First-principles data

Within PBEsol+SOC, TlInTe5 in I-4 (remark: doubtful: it includes the strain energy of another functional's geometry) is found to have a formation energy referenced to the I4/m phases of In2Te5 and Tl2Te5 of 1.368 meV per atom.